DFT results

- ScAl<sub>3</sub>Se<sub>4</sub>Te<sub>2</sub> (#5): rVV10 (remark: doubtful: it includes the strain energy of another functional's geometry) energy of mixing from Sc2Se2Te and Al2Se2Te in the Immm structure 18.28 meV/atom